Simulation summary

Within r2SCAN-D4/SMD//B3LYP-D4, the aqueous cleavage of the Si-O bond of Si(OH)3-OC(O)CH3 (a cluster model of deposited SiO2) by HF (3 further explicit waters, etchant at 1 mol/L, associative path) (remark: this method missed its lab check) is found to have a Gibbs free energy of association of the separated reactants into the reactant complex at 25 °C of 9.7 kJ mol⁻¹, a first transition-state Gibbs energy referenced to infinitely separated reactants (silicon–fluorine bond formation and 2 hydrogen transfers, 25 °C) of 31.7 kJ mol⁻¹, a ΔG of the first intermediate (adduct) vs. separated reactants at 25 °C of 4.2 kJ mol⁻¹, a Gibbs free energy of the second transition state (H transfer) relative to the separated reactants at 25 °C of -1.4 kJ mol⁻¹, a relative free energy at 25 °C of the adduct formed as the second intermediate, with the sum of the isolated reactants set to zero of -1.6 kJ mol⁻¹ and a Gibbs free energy of the product complex relative to the separated reactants at 25 °C of -29.4 kJ mol⁻¹. A Hf atom (bonded to 6 O at 2.02 to 2.39 Å and 1 N at 2.10 Å; bonded to the added N; 1.3 Å into the monoclinic HfO2 from the interface) at an O vacancy with added N (charge -1; 0.3 Å into the monoclinic HfO2 from the interface) in a stack of monoclinic HfO₂(001) slab supported on non-crystalline SiO₂ was studied in HSE06 ΔSCF (remark: atoms' shifts narrowly missed their lab check; one small model of the interface; the frozen core made Hf's shifts 21% too large in test molecules), where its Hf 4f BE shift vs. the mean BE inside defect-free m-HfO₂ equals -0.61 eV. A Ga vacancy neighboring Sn incorporated on the In sublattice in CuAu-I ordered InGaAs₂ (an ordered alloy, in its lowest form at each charge) was studied in DFT-HSE06 (remark: not checked against measurements), where its minimum eigenvalue of the elastic dipole tensor P(q = -1), electron chemical potential at the VBM (positive for a defect that expands the host) equals -8.2 eV, its intermediate principal value of the force dipole tensor (elastic dipole, positive for dilation of the crystal) in the -1 charge state, EF at the valence band top equals -4.1 eV and its elastic dipole tensor, max. principal value (q = -1, EF at VBM, > 0 for expansion) equals -2.6 eV. An ordered monolayer of the carboxylic acid C5H10O2 (R-COOH → RCOO* + ½ H2, R = butyl) on bare WC(0001), ending in W (4.55 molecules per nm², 1 per cell) was studied in rev-vdW-DF2 (remark: this kind of calculation missed its lab check; such tilts were far too large; a carboxylate has bent over, and binds through its carbon too), where its tail tilt angle θ from the surface normal equals 16 degrees. the reaction Me-amd* → CH3NC(CH3)NCH2* + H* on Co/Si-terminated CoSi2(110) (Me-amd: N,N'-dimethylacetamidinate) was studied in r2SCAN+rVV10//rev-vdW-DF2 (remark: the same calculation in rev-vdW-DF2 missed its lab check), where its activation barrier relative to the adsorbed reactant equals 0.91 eV. The band of the umbrella of GeH3 bonded to Si (2 modes per cell) at the reacting site after the step Ge2H6(g) → GeH3* + GeH3* (at an adatom and the nearest rest atom (bare Si and bare Si)) on bare Si(111)-2×2 with adatoms (1.5 nm² cell) was studied in rev-vdW-DF2 (remark: the product may have lower forms), where its intensity-weighted band centre (harmonic) equals 749 cm-1. An H atom (neighbours Zn at 1.64 Å (which has 3 O), In at 2.06 Å (6 O); nearest O at 2.56 and 2.63 Å; H at 2.09 Å) at an O vacancy holding two H (charge 0; as two H on metals; the missing O was bonded to 3 In and 1 Zn; nearest metals In at 2.2 Å, Zn at 2.2 Å, In at 2.3 Å, In at 2.5 Å and Ga at 3.2 Å) in amorphous indium gallium zinc oxide with an atomic ratio of In:Ga:Zn = 4:1:1 was studied in HSE06 on r2SCAN geometries (remark: such values missed their lab check, which had only other elements; a learned potential made the glass), where its ²H quadrupole coupling C_Q (eQV_zz/h) equals 0.049 MHz and its η (EFG) equals 0.50. C on N's site next to O on N's site in wurtzite AlN (space group P63mc) (charge +1, spin 1/2, about C1 symmetry, nucleus: N with 4 Al at 1.86 to 1.94 Å, 3.08 Å from the atom with the most spin) was studied in PBEsol on HSE06 geometries, where its ¹⁴N isotropic hyperfine coupling constant equals 4.47 MHz, its nitrogen-14 anisotropic hyperfine parameter (A∥ − a)/2 equals 3.12 MHz, its ¹⁴N nuclear quadrupole coupling constant equals 0.44 MHz and its local spin population from Voronoi analysis equals 0.059 electrons. W substituting for Al at the Σ7 (321)[-111] symmetric tilt grain boundary in CsCl-type RuAl (substituting for Al 2.3 Å from the boundary plane, one solute atom per 1.00 nm²) was studied in DFT-r2SCAN (remark: not checked against measurements), where its ΔE_seg from a substitutional site in bulk RuAl (negative = attractive) equals 0.38 eV. Within r2SCAN ΔSCF, a Ga atom (with a share of the trapped electrons; neighbours O at 1.91, 1.91 and 2.01 Å; nearest metal In at 2.86 Å; 1.44 Å from the defect) at an O vacancy with one H 2.9 Å away (charge -1; as H on metal; the missing O was bonded to 2 In, 1 Ga and 1 Zn; the metals nearest to the vacant site are Ga at 1.4 Å, In at 2.0 Å, In at 2.2 Å, Zn at 2.4 Å and Ga at 3.2 Å) in amorphous In-Ga-Zn oxide (In:Ga:Zn = 3:1:1) (remark: not checked against measurements; a learned potential made the glass; the structure isn't a minimum in HSE06; it may ionize in a larger cell; metals trap two of the electrons, and in HSE06 such forms are almost never as stable as charge +1; without the cell's charged background, about 0.2 eV higher per unit of positive charge) is found to have a Ga 2p chemical shift in binding energy, referenced to the average of all Ga sites in the defect-free film of -0.54 eV. Within RPBE, Si diffusion along the Σ3(112)[11̄0] symmetric tilt GB in fcc Ir (remark: the same calculation in r2SCAN missed its lab check) is found to have an E_segr vs the solute in its ground-state site in bulk Ir (<0 = bound) of -0.48 eV. Si dangling bond with two Si and one O back bonds near the interface of Si(001) with a HfO₂/SiO₂ stack (0.6 Å into the Si from interface 1, the upper (001) face of Si against SiO2, total charge 0, reaction: Si-H + H2O → Si-OH + H2) was studied in RPBE (remark: one path at one site in one model; r2SCAN's zero-point terms may not suit the hybrids; not checked against measurements), where its energy of the transition state with respect to a lone neutral passivated site and a free H₂O molecule equals 2.12 eV. the reaction Si₃H₈* + I* → SiH₃SiH₂SiH₂* + HI* on Mo/Si-terminated tetragonal MoSi₂(110) was studied in rev-vdW-DF2, where its TS Si···H distance (bond cleavage) equals 2.44 Å, its H-I separation at the saddle point for the nascent bond equals 1.68 Å, its magnitude of the TS imaginary frequency with the slab atoms held fixed equals 101 cm-1, its net adsorbate charge at the transition state from Bader analysis equals -0.68 e and its ZPVE correction to the forward barrier height equals -0.10 eV. a lone Zn adatom on stepped Ti(0001) at the B step (triangular microfacet) was studied in DFT-PBEsol (remark: the same calculation in r2SCAN+rVV10 missed its lab check on barriers; the program warned about an electronic state), where its step-descent barrier by hopping, from the upper step edge equals 0.756 eV and its step-edge (Ehrlich–Schwoebel) barrier for interlayer hopping, descent saddle minus terrace saddle equals 0.666 eV. an extra Cl atom in amorphous TiSi (in one cell, at the highest saddle of the easiest endless path, with nearby atoms Ti 2.18, Ti 2.24, Ti 2.35 Å away, without zero-point energy) was studied in RPBE on rescaled r2SCAN geometries (remark: not checked against measurements; one hop may have a higher saddle; for H in metallic glasses such barriers are mostly above the measured ones; a learned potential made the glass), where its permeation activation energy EP per atom with respect to Cl₂ gas equals 2.63 eV. Within DFT-HSE06, a Be interstitial neighboring P incorporated on the N sublattice in wurtzite GaN (space group P6₃mc) (charge +1, spin 1/2, about Cs symmetry, nucleus: Ga with 4 N at 1.94 to 2.09 Å and 1 Be at 2.40 Å, 2.4 Å from the atom with the most spin, mean of 2 alike) (remark: this charge is never the stable one) is found to have a nuclear quadrupole coupling constant (NQCC) of gallium-69 of 30.4 MHz, a quadrupole asymmetry parameter of 0.17, a local spin population from Voronoi analysis of 0.052 electrons, a spin-up minus spin-down s occupation in the atom's PAW sphere of 0.001 electrons, a Np↑ − Np↓ in the atom's PAW sphere of 0.013 electrons and a d contribution to the site's PAW-sphere spin magnetisation of 0.017 electrons. Within DFT-HSE06, Sn incorporated on the In sublattice neighboring C incorporated on the O sublattice in bixbyite In₂O₃ (space group Ia3̄) (in its lowest form at each charge) (remark: not checked against measurements) is found to have a relaxation volume in charge state 0 of 3.4 Å³. polar orthorhombic (Pca21) HfO2 with Sr on 6.25% of the cation sites and W on 6.25% of the cation sites (stress-free, one quasi-random Hf28Sr2W2O64 cell, lowest unconstrained path found for polarization reversal in 32 formula units) was studied in HSE06 on r2SCAN+rVV10 geometries (remark: not checked against measurements; the saddle is unconfirmed), where its switching barrier Eb equals 13.1 meV per formula unit. Within r2SCAN on r2SCAN+rVV10 geometries, a Hf atom (in C7H12HfNO; bonded to N, O and 5 C, and to 2 O of the surface) of the adsorbed product of the step O-Hf(C5H5)(NMe2)2* + H2O → O-Hf(C5H5)(NMe2)(OH)* + HNMe2 (earlier: HfCp(NMe2)3 binds at O-H and loses NMe2 as HNMe2) on HfO₂ (amorphous, 6.7 surface OH per nm²) (coverage 0.84 per nm²) (remark: one small patch, and a learned potential made the glass; the product may have lower forms) is found to have a ground-state Bader charge of Hf of 2.43 e, an atoms-in-molecules (AIM) charge on Hf with the core vacancy present and its charge counted of 2.45 e and a change in adsorbate Bader electron population from the ground state to the core-hole state (overestimates electron transfer) of 0.31. The band of the antisymmetric C-H stretch of CH3 bonded to Si (the lower in wavenumber of 2 such; 4 modes per cell) at the reacting site after the step SiMe3(NMe2) → SiMe3* + NMe2* on clean Al(111) surface (1.1 nm² cell) was studied in r2SCAN+rVV10 (remark: not checked against measurements; the product may have lower forms), where its IR intensity per cell with the field normal to the surface equals 18 km/mol. Within harmonic transition-state theory on rev-vdW-DF2, Ni(CH₂CHCH₂)₂* → Ni(CH₂CHCH₂)(CH₂CCH₂)* + H* on the Ni-terminated δ-Ni₂Si(100) surface (b < a < c setting) with 4.8 I/nm² preadsorbed (1.05 nm² cell) (remark: this method missed its lab check on clean surfaces' barriers; the barrier may be too high, as the path starts above the reactants' lowest state; the layer rearranges into a higher form than its reference, and a lower one may exist; may be too fast, as any rise to the separated fragments isn't counted) is found to have a log10 of the probability of reaction per impinging gas molecule at 300 °C, provided the layer does not block it of -8.7. calcium-doped HfO₂, antipolar orthorhombic phase (Pbca), 6.25% of cation sites doped, 3.12% of oxygen sites vacant as compensation (clamped to the polar phase's (111) plane at -2% biaxial strain, in its own lowest orientation, one quasi-random Hf30Ca2O62 cell) was studied in DFT (LDA) (remark: not checked against measurements), where its shortest lattice parameter of the pseudocubic cell equals 4.933 Å, its pseudocubic lattice parameter bpc, with apc ≤ bpc ≤ cpc equals 5.019 Å and its longest pseudocubic axis equals 5.158 Å. Within HSE06 on r2SCAN geometries, an In atom (bonded to 5 O and 1 H; to 5 O without the defect; 2.09 Å from the defect) at interstitial H (charge -1; as H on metal; nearest metals Ga at 1.6 Å, In at 2.1 Å, Ga at 3.0 Å, Ga at 3.1 Å and Ga at 3.4 Å) in amorphous In-Ga-O with In:Ga = 2:1 (remark: such values missed their lab check, which had only other elements; a learned potential made the glass; usually not the lowest form at this charge) is found to have a C_Q(¹¹⁵In) of -237 MHz. Within DFT-HSE06, Cd incorporated on the Ga sublattice in α-Ga₂O₃ (with the pure elements as reservoirs) (remark: not checked against measurements) is found to have a defect formation energy E^f for a mid-gap Fermi level of 3.77 eV, a stable charge state q at midgap EF of -1 e and a charge-state -1 formation energy (EF at the VB maximum) of 6.09 eV.